r2SCAN+rVV10 run on AcCs2ScTe4 [P2/m, monoclinic] finished: E_f = -1.58 eV per atom
r2SCAN run on Ag2Mg6Zn [P-3m1, trigonal] finished: E_f = -0.10 eV per atom
r2SCAN+rVV10 run on In5MgTe8 [C2, monoclinic] finished: worst-axis ρ0λ = 169 ×10⁻¹⁶ Ω m²
r2SCAN run on CaScSi3O8(OH) [P-1] finished: mean atoms-in-molecules (AIM) charge on Ca = 1.66 e, mean atoms-in-molecules (AIM) charge on Sc = 2.17 e, mean atoms-in-molecules (AIM) charge on H = 0.66 e, mean atoms-in-molecules (AIM) charge on Si = 3.33 e, mean atoms-in-molecules (AIM) charge on O = -1.61 e